Simulation summary

Compound & Space group & Case & Method & Remark & Bulk modulus [GPa] \\
\hline
Ta2Ru4NiIr & P4/mmm, #123 & - & SevenNet-0 (machine-learned potential) & - & 268 \\
UCo5Si3 & P4/mmm, #123 & - & PET-OMat-S (machine-learned potential) & - & 162 \\
TaNbInB & P-3m1, #164 & same cell size and shape as TaNbInC & r²SCAN & - & 195 \\
Co3Pd5 & P4/mmm & - & LDA & - & 232 \\
LiFe2B2 & I4/mmm, #139 & - & GGA-PBEsol & - & 185 \\
MgCdB4 & Fmmm, #69 & - & PET-MAD-S 1.6 (machine-learned potential) & - & 149 \\
KCdCl2Br & P4/mmm, #123 & - & r²SCAN & - & 34 \\
ZrMnPt2 & P4/mmm, #123 & - & PET-OMat-S (machine-learned potential) & - & 130 \\
Co4Ni3 & I4/mmm, #139 & - & PET-OMat-S (machine-learned potential) & - & 178 \\
TiPd2CoSi4 & Pm, #6 & - & PET-OMat-S (machine-learned potential) & - & 126 \\
MgAs2O6 & P-31m, #162 & - & PBEsol+D3 & - & 141 \\
PtMn8 & I4/mmm, #139 & - & PET-OMat-S (machine-learned potential) & - & 94 \\
CdPb4S3Se2 & I4/mmm, #139 & - & GGA-PBEsol & - & 52 \\
CdZn5S5Se & P3m1, #156 & - & Stillinger-Weber (force field) & - & 81 \\
MgCu2Zn3O6 & P31m, #157 & - & MACE-MPA-0 (machine-learned potential) & - & 123 \\
Mg7Ga & P-6m2, #187 & - & GGA-PBEsol & - & 40 \\
C15 PuAl2 & - & - & MACE-MPA-0 (machine-learned potential) & not the ground state & 82 \\
NaBiTi2O6 & C2/c & - & MACE-MPA-0 (machine-learned potential) & - & 51 \\
WPd2Pt & I4/mmm, #139 & - & MACE-MPA-0 (machine-learned potential) & - & 247 \\
wurtzite zinc polonide & - & - & PET-MAD-S 1.6 (machine-learned potential) & - & 42 \\
NpSb & P4/mmm & - & HSE & doubtful: it relaxed to a cell whose proportions differ from the given one's by over 8% & 65 \\
SrAgO2 & P4/mmm, #123 & - & GGA-PBEsol & - & 106 \\
Cd2Zn3Te5 & I-4m2, #119 & - & PET-OMat-S (machine-learned potential) & - & 39 \\
Nb2Ir3Zn & P4/mmm & - & MACE-MPA-0 (machine-learned potential) & - & 231 \\